DFT results

| formula | symmetry | case | functional | computed energy band gap [eV] |
|---|---|---|---|---|
| scandium yttrium nitride Sc3YN2 | No. 194 | +2.4% equibiaxial strain in (0001) | DFT (PBEsol) | 0.00 |